First-principles data

## monoclinic UCo$_3$ in C2/m, Rh$_\text{Co}$ center (site 1 of 3), site fraction 1/27
PBEsol results
density of electronic states g(E) within roughly 0.4 eV on either side of the Fermi level: 1.635 states/eV per atom

## tetragonal HfWO$_4$ in I4$_1$md, (100) facet, 10.2 Å thick film
MS-PBEl results
workfunction: 3.6 eV

## Mg4NbSbAs6 in Cm
r2SCAN results
mean bond length at the Sb site for 4-fold coordination: 2.590 Å
mean bond length at the Nb site for 4-fold coordination: 2.478 Å

## orthorhombic CsPO$_2$H$_2$ in Pnma, (001) facet, 11.9 Å thick film
PBEsol results
ionisation energy: 5.4 eV